First-principles data

* adsorbate-free Co (0001) facet, surface Co atom (bonded to 9 Co, and to Zn of the adsorbate; level with the adsorbate-free surface's top heavy atom; one of 3 alike) beside the adsorbed product of the step ZnEt* → Zn* + Et* (earlier: ZnEt2 dissociates at its bond to Et), surface coverage 1.19 nm⁻²: r2SCAN ΔSCF on r2SCAN+rVV10 geometries (remark: its lab check passed, but had no case like this; its calibration, in a metal, may not carry over; the product may have lower forms; about the mean of a spin-split line) E_B(Co 2p3/2) (E_F = 0, calibrated to one experimental line) 778.36 eV